DFT results

- (10-10)-oriented wurtzite InP surface [P63mc, No. 186], 7.2 Å film: GGA-PBEsol mean distance to the closest neighbouring atom 2.493 Å, height difference between the highest and lowest nuclei in the film 5.369 Å, smallest interatomic separation 2.455 Å
- Mg3Zn2O5 [I4/mmm, No. 139], In-for-Zn substitution (In_Zn), 25% In: LDA calculated energy gap between occupied and unoccupied states 0.000 eV
- (001)-oriented B1 InN surface, 11.6 Å film: PET-MAD-S 1.6 (machine-learned potential) E_surf 0.95 J m-2
- Mg2Y4GeSb3 [Amm2, No. 38]: r2SCAN+rVV10 mean density of states in a window of roughly ±0.4 eV centred on E_F 0.324 states/eV per atom